First-principles data

β-ZrF4 (100) surface, reaction Zr* + 4 F* + 3 SiH4(g) → Zr vacancy + ZrH3F(g) + 3 SiH3F(g) at a top Zr atom (originally bonded to 6 F), periodic surface cell, 1.54 nm² in area / HSE06-D3(BJ)//r²SCAN+rVV10 (remark: r2SCAN+rVV10 missed its lab check on which materials etch) / total reaction energy per atom removed 6.65 eV
α-AlF3(01-12) + 1 AlF3, reaction Al* + 3 F* + 2 SiH4(g) → AlH2F(g) + 2 SiH3F(g) at the added Al atom (originally bonded to 5 F), periodic surface cell, 1.92 nm² in area / ωB97M-V//r²SCAN+rVV10 (remark: r2SCAN+rVV10 missed its lab check on which materials etch) / total reaction energy per atom removed 4.37 eV
F-covered amorphous Al2O3 (7.2 F atoms/nm²), reaction Al* + 3 F* + HCOOH(g) → Al vacancy + AlF2(HCOO)(g) + HF(g) at a top Al atom (originally bonded to 2 O and 2 F), periodic surface cell, 1.11 nm² in area / r²SCAN+rVV10 (remark: this method missed its lab check on which materials etch; one patch of a glass that a learned potential made; the surface is metastable, as it has a lower form) / total reaction energy per atom removed 2.97 eV
solid Cu in Fm-3m, etch reaction Cu(s) + 2 HCl(g) + NH3(g) → CuCl2(NH3)(g) + H2(g) / rev-vdW-DF2//r²SCAN+rVV10 (remark: only r2SCAN+rVV10 has a lab check's verdict) / total reaction energy per atom removed 0.30 eV
bulk ZrF4 in C2/c, etch reaction ZrF4(s) + HCOOH(g) → ZrF3(HCOO)(g) + HF(g) / HSE06-D3(BJ)//r²SCAN+rVV10 (remark: only r2SCAN+rVV10 has a lab check's verdict) / total reaction energy per atom removed 2.52 eV
β-Ga2O3(010) slab with a fluorinated surface holding 11.6 F per nm², reaction Ga* + 3 F* + 2 H(Me2amd)(g) → Ga vacancy + GaF(Me2amd)2(g) + 2 HF(g) (Me2amd = N,N'-dimethylacetamidinate) at a top Ga atom (originally bonded to 3 F and 2 O), periodic surface cell, 1.37 nm² in area / rev-vdW-DF2//r²SCAN+rVV10 (remark: r2SCAN+rVV10 missed its lab check on which materials etch; the surface is metastable, as it has a lower form) / total reaction energy per atom removed 3.58 eV
bulk ZnF2 in P42/mnm, etch reaction ZnF2(s) + HI(g) → ZnFI(g) + HF(g) / HSE06-D3(BJ)//r²SCAN+rVV10 (remark: only r2SCAN+rVV10 has a lab check's verdict) / total reaction energy per atom removed 1.54 eV
NiCl2 (bulk) in R-3m, etch reaction NiCl2(s) + 2 CH3OH(g) → Ni(OCH3)2(g) + 2 HCl(g) / ωB97M-V//r²SCAN+rVV10 (remark: only r2SCAN+rVV10 has a lab check's verdict) / total reaction energy per atom removed 4.20 eV
amorphous AlOF, reaction Al* + 3 F* + HI(g) → Al vacancy + AlF2I(g) + HF(g) at a top Al atom (originally bonded to 4 F and 2 O), in a rebuilt form of the surface, 1.39 nm² cell / RPBE//r²SCAN+rVV10 (remark: r2SCAN+rVV10 missed its lab check on which materials etch; one site of one small amorphous model) / total reaction energy per atom removed 3.32 eV
fluorinated monoclinic ZrO2(-111) surface at a F coverage of 18.0 nm⁻², reaction Zr* + 4 F* + CO(g) → Zr vacancy + ZrF4(CO)(g) at a top Zr atom (originally bonded to already come out onto the surface, 6.4 Å from its site, and has 6 F), rebuilt surface structure, A_cell = 1.33 nm² / rev-vdW-DF2//r²SCAN+rVV10 (remark: not checked against measurements; the surface has many rebuilt forms, and lower ones may exist; the surface is metastable, as it has a lower form) / total reaction energy per atom removed 1.74 eV
chlorinated monoclinic HfO2(-111), with 9.2 Cl per nm², reaction Hf* + 4 Cl* + 3 Hacac(g) → Hf vacancy + HfCl(acac)3(g) + 3 HCl(g) at a top Hf atom (originally bonded to 4 O and 3 Cl), 1.31 nm² cell / ωB97M-V//r²SCAN+rVV10 (remark: r2SCAN+rVV10 missed its lab check on which materials etch; includes the strain of a crowded layer; may include a rearrangement of the surface) / total reaction energy per atom removed 0.58 eV
CaF2 (bulk) in Fm-3m, etch reaction CaF2(s) + 2 HCl(g) → CaCl2(g) + 2 HF(g) / ωB97M-V//r²SCAN+rVV10 (remark: only r2SCAN+rVV10 has a lab check's verdict) / total reaction energy per atom removed 4.06 eV